When a C atom (bonded to 3 H and C; one of 3 alike) of intact adsorbed tBuOH on amorphous HfO2 with 6.7 OH per nm² (coverage 0.84 per nm²) is calculated with PBEsol ΔSCF on r2SCAN+rVV10 geometries (remark: not checked against measurements; one small patch, and a learned potential made the glass), the core-level C 1s binding-energy shift (relative to C bonded to 3 H and C in gaseous tBuOH) is -0.83 eV.
When Al(N(CH3)2)2F on the Al termination of Ni2Al3(10-11) is calculated with rev-vdW-DF2, the ΔE_ZPE upon adsorption is 0.05 eV, the work function shift on adsorption at 1 adsorbate per 1.21 nm² is -0.12 eV and the upper end of the adsorbate's harmonic vibrational spectrum is 3012 1/cm.
When the reaction O-H* + Si(OMe)4 + MeNH2 → O-Si(OMe)3* + MeOH + MeNH2 (first ligand exchange) on (101)-oriented alpha-cristobalite SiO2 with a silanol number of 4.9 OH/nm2 (all single silanols) (periodic cell with a 1.63 nm² cross section) is calculated with rev-vdW-DF2//r2SCAN+rVV10 (remark: not checked against measurements), the Eco-ads (both molecules, before reaction), negative if bound is -1.76 eV, the reaction energy after byproduct desorption, relative to the separated reactants is -0.66 eV, the reaction energy ΔE at the best site sampled, with reactants and products at infinite separation is -0.80 eV, the relative energy of the adsorbed product state before desorption (separated reactants = 0) is -2.15 eV and the desorption energy of the two gas-phase products is 1.48 eV.
We ran r2SCAN+rVV10 on a shorted capacitor of polar (Pca21) Hf0.5Zr0.5O2 (001) between Ti-ended TiB2(0001) electrodes (8 cation planes thick, ordered alloy, AlB2-type TiB2 strained to fit the film, abrupt single-domain model, polarization counted from cubic fluorite, polarized from bottom to top, with one O moved from the film's outermost layer into the electrode at the bottom interface, one per 79 Å², neutral cell, planes counted from the interface that the polarization points away from) (remark: not checked against measurements) and found that its defect-induced band shift in cation layer 1 with respect to the Fermi level is 0.11 eV, its defect-induced band shift in cation layer 2 with respect to the Fermi level is 0.03 eV, its defect-induced band shift in cation layer 3 with respect to the Fermi level is 0.03 eV, its defect-induced band shift in cation layer 4 with respect to the Fermi level is 0.02 eV, its defect-induced band shift in cation layer 5 with respect to the Fermi level is 0.01 eV and its defect-induced band shift in cation layer 6 with respect to the Fermi level is 0.00 eV.
When the etch step *Al + *NH + HCl(g) + H2O(g) → *Al-Cl + *NH-H + H2O(g) (HCl splitting its H-Cl bond over Al and NH, with H2O as the proton's relay) on OH/H-terminated AlN(10-10) (one OH per surface Al, one H per surface N) (periodic slab with a lateral area of 0.93 nm²) is calculated with r2SCAN+rVV10 (remark: the surface is metastable, as it has a lower form), the vacuum-referenced highest occupied eigenvalue of the slab prior to the step is -6.95 eV, the vacuum-aligned LUMO level of the starting slab is -1.85 eV, the position of the slab's highest occupied electronic level after the step and loss of any gaseous product (vacuum level set to zero) is -7.04 eV and the lowest unoccupied energy level of the slab relative to vacuum after the reaction step and removal of any gaseous product is -2.24 eV.
We ran hybrid DFT (HSE06) on Si on In's site next to interstitial H in zinc-blende InP in F-43m (charge +1, spin 1/2, about C3v symmetry, nucleus: In with 4 P at 2.54 to 2.55 Å, 2.55 Å from the atom with the most spin, mean of 3 alike) (remark: this charge is never the stable one; the isotropic part lacks core polarization) and found that its ¹¹⁵In HFC tensor principal value closest to zero is -40.7 MHz, its indium-115 hyperfine tensor eigenvalue with the second-largest absolute value is -42.5 MHz and its ¹¹⁵In hyperfine A-tensor eigenvalue with the largest absolute value is -46.2 MHz.
We ran HSE06 on r2SCAN geometries on an O atom (bonded to 2 In and 2 Ga at 1.94 to 2.37 Å) in amorphous In-Ga-Zn oxide (In:Ga:Zn = 3:2:1) (defect-free, quenched sample 3) (remark: such values missed their lab check; a learned potential made the glass) and found that its ¹⁷O quadrupole coupling constant (C_Q) is -3.06 MHz.
When Be on Ga's site next to In on Ga's site in wurtzite GaN in P63mc (charge 0, spin 1/2, about C1 symmetry, nucleus: N with 4 Ga at 1.95 to 1.96 Å, 2.98 Å from the atom with the most spin) is calculated with DD-PBE0 on HSE06 geometries, the a_iso(¹⁴N) is 3.70 MHz, the ¹⁴N anisotropic hyperfine constant b (A∥ = a + 2b) is 2.68 MHz, the e²Qq/h (¹⁴N) is 0.25 MHz and the net unpaired spin inside the atomic Voronoi polyhedron is 0.047 electrons.
When randomly placed Ni atoms on Al sites in Al3Sc in Pm-3m (2.9 per 100 lattice sites, or 4% of the Al sites) is calculated with DFT (PBEsol), the typical nearest-neighbor distance d(Ni–Ni) is 5.18 angstrom, the typical separation of Ni from its nearest Sc neighbour is 2.89 angstrom, the typical separation of Ni from its nearest Al neighbour is 2.71 angstrom, the typical nearest-neighbor distance d(Sc–Sc) is 4.02 angstrom, the typical separation of Sc from its nearest Al neighbour is 2.85 angstrom and the typical nearest-neighbor distance d(Al–Al) is 2.85 angstrom.
We ran DFT (PBEsol) on Ti diffusion along the Σ17 (530)[001] symmetric tilt grain boundary in bcc Mo (remark: the same calculation in r2SCAN missed its lab check) and found that its diffusion activation energy along [001], including any defect formation is 2.69 eV and its diffusion activation energy along [3-50], including any defect formation is 3.10 eV.
When hafnium incorporated on the aluminum sublattice adjacent to silicon incorporated on the aluminum sublattice (HfAl–SiAl) in alpha-aluminum oxide (charge -1, spin 1/2, about C3 symmetry, nucleus: Si with 3 O at 1.87 Å, part of the defect and with the most spin) is calculated with hybrid DFT (HSE06) (remark: this charge is never the stable one), the net unpaired spin inside the atomic Voronoi polyhedron is 0.484 electrons, the PAW-sphere s spin population of the atom is 0.095 electrons, the atomic p spin population ρp (PAW sphere) is 0.159 electrons and the atomic d spin population ρd (PAW sphere) is 0.014 electrons.
We ran r2SCAN-D4/SMD//B3LYP-D4 on HF2⁻-mediated Ga–N bond scission in the GaN model cluster Ga(OH)F(H2O)-NHGa(OH)2(H2O) in water (3 additional explicit water molecules, 1 M etchant, pathway in which the metal first binds the incoming group) (remark: this method missed its lab check; the change with temperature is unreliable; the metal has fewer neighbors than in many solids, so may react far more easily than its film; the metal may hold too few waters; ωB97M-V's barriers on metals are below measured ones; forms with a further bridge, which can be much lower, were left out) and found that its log₁₀(k_TST/s⁻¹) per bond (80 °C, [etchant] = 1 M) is 3.1.
When diffusion of the pair of substitutional Co and a vacancy on Cu sites along the (112)[1-10] symmetric tilt grain boundary in θ-CuAl2 is calculated with DFT (r2SCAN) (remark: not checked against measurements), the energy change on moving the defect from bulk CuAl2 to the boundary (negative if energetically favourable) is -1.18 eV.
When yttrium diffusing by the vacancy mechanism in dinickel silicide in No. 62 (Ni-site species + V_Ni pair, cell setting with b < a < c) is calculated with optB86b-vdW on r2SCAN geometries (remark: not checked against measurements; the host rearranges differently round the pair and the lone vacancy), the binding energy of the solute–vacancy pair (positive values mean binding) is 0.52 eV.
When the surface reaction HCOOH(ads) → CHOH(ads) + O(ads) on Cp-covered Ru(10-15) (1.8 Cp nm⁻²) (simulation cell of 1.69 nm² in the surface plane) is calculated with r2SCAN+rVV10//rev-vdW-DF2 (remark: the same calculation in rev-vdW-DF2 missed its lab check on clean surfaces' barriers; the clean surface was searched harder than the layer; the clean surface's cell may differ in width), the change in transition-state energy from the clean surface, with both energies relative to the gas is 0.14 eV.
When interstitial Pt in zinc-blende GaAs in F-43m (neutral, 1e20 defects/cm³) is calculated with HSE06 (partly with r2SCAN force constants) + T-matrix and Boltzmann transport (remark: the same calculation in r2SCAN missed its lab check; rough, as an atom is too loosely held to be harmonic), the lattice thermal conductivity at 300 K with a boundary scattering length of 20 nm is 5.21 W/(m K), the lattice thermal conductivity at 300 K with a boundary scattering length of 100 nm is 9.19 W/(m K) and the lattice thermal conductivity at 300 K with a boundary scattering length of 1000 nm is 13.3 W/(m K).
We ran DD-PBE0 on oxygen interstitial in low-density a-InGaZnO4 with a density of 5.53 g cm⁻³ (at a site where it rests at charge 0 as a peroxide ion, with O bonded to Ga at 1.86 Å, and O bonded to Zn at 2.12 Å, Zn at 2.14 Å, In at 2.22 Å) (remark: a learned potential made the glass; not checked against measurements, and a related check on crystals missed; a single hole may be bound too weakly; one site in one model) and found that its (0/−1) thermodynamic transition level below the conduction band edge is 1.23 eV and its (0/−1) thermodynamic transition level above the valence band edge is 2.49 eV.
We ran DFT (r2SCAN) on an O atom (bonded to 2 In and 2 Zn; 3.24 Å from the defect) at an O vacancy (charge 0; the missing O was bonded to 3 In; nearest metals In at 1.9 Å, In at 2.0 Å, In at 2.5 Å, Zn at 3.0 Å and Zn at 3.1 Å) in indium zinc oxide (amorphous, 2 In per 1 Zn) (remark: not checked against measurements; a learned potential made the glass; with the core hole its sign may differ) and found that its O 1s BE shift (initial state only) vs. mean O BE of the defect-free film is -0.07 eV and its initial-state O 1s core-level shift (CLS) from the same atom's binding energy in the pristine structure is -0.15 eV.
When the reaction O-Sn(tBu)(NMe2)2* + H2O → O-Sn(tBu)(NMe2)(OH)* + HNMe2 (co-reactant's ligand exchange; following O-H* + Sn(tBu)(NMe2)3 → O-Sn(tBu)(NMe2)2* + HNMe2; the grafted Sn is bonded to one O and one OH of the surface) on hydroxylated β-Ga2O3(010), with 5.8 terminal OH and 5.8 bridging OH per nm² (1.37 nm² cell) is calculated with r2SCAN+rVV10 (remark: this method missed its lab check on barriers; a higher saddle may lie on the way; a lower path may exist; the barrier may be largely the molecule's release from another site), the Ea from the adsorbed state is 1.08 eV, the saddle-point energy relative to the separated reactants is 0.20 eV and the reverse activation energy from the adsorbed products is 0.36 eV.
When a surface O atom (bonded to H and 2 Zr, and to Hf of the adsorbate; 0.2 Å above the adsorbate-free surface's top heavy atom) beside the adsorbed product of the step O-HfCl3* + H2O → O-HfCl2(OH)* + HCl (earlier: HfCl4 binds at O-H and loses Cl as HCl) on hydroxylated monoclinic ZrO2(001) surface (7.5 bridging OH/nm²) (θ = 0.93 nm⁻²) is calculated with PBEsol ΔSCF on r2SCAN+rVV10 geometries (remark: its lab check passed, but had no case like this; the product may have lower forms), the BE(O 1s) relative to E_vac of the surface prior to adsorption (single-line experimental calibration) is 537.06 eV and the O 1s BE shift from the substrate signal is 1.93 eV.
We ran rev-vdW-DF2 on CH2CHCHCH adsorbed on the Hf/N-terminated HfN(100) surface and found that its d(C_ads–Hf_surf), shortest is 2.29 angstrom, its longest C–H bond in the adsorbed species is 1.11 angstrom and its r_max(C–C), adsorbate-internal bonds is 1.47 angstrom.
When an O atom (bonded to 2 Zr at 1.94 to 1.96 Å with an angle of 164°; 2.5 Å from the defect's centre; 3.3 Å into the amorphous ZrO2 from the interface) at an O vacancy (charge +1; spin moment 1 μB; 5.7 Å into the amorphous ZrO2 from the interface) in a stack of amorphous ZrO2 on amorphous Al2O3 is calculated with HSE06 ΔSCF (remark: atoms' shifts narrowly missed their lab check; one small model of the interface; the mean of any spin-split line), the O 1s core-level shift with respect to the mean binding energy in the interior of a-ZrO2 without the defect is 0.02 eV.
We ran RPBE//r2SCAN+rVV10 on the reaction Al* + F* + HCOOH(g) → Al(HCOO)* + HF(g) at a top Al atom (originally bonded to 6 F) on α-AlF3(01-12) at its sixfold site (1.92 nm² cell) (remark: not checked against measurements) and found that its reaction energy of the ligand uptake step is -0.48 eV.
We ran DFT (r2SCAN) on a Zn atom (bonded to 5 O; 2.59 Å from the defect) at interstitial H (charge -1; as a hydroxyl; nearest metals Zn at 2.4 Å, Zn at 2.4 Å, Zn at 2.4 Å, Zn at 2.6 Å and Zn at 2.7 Å) in amorphous In-Zn oxide (In:Zn = 1:5) (remark: not checked against measurements; a learned potential made the glass; metals trap two of the electrons, and in HSE06 such forms are almost never as stable as charge +1; includes a lasting rearrangement of the glass; without the cell's charged background, about 0.2 eV higher per unit of positive charge; with the core hole its sign may differ) and found that its Zn 1s BE shift (initial state only) vs. mean Zn BE of the defect-free film is -0.09 eV and its initial-state Zn 1s core-level shift (CLS) from the same atom's binding energy in the pristine structure is -0.10 eV.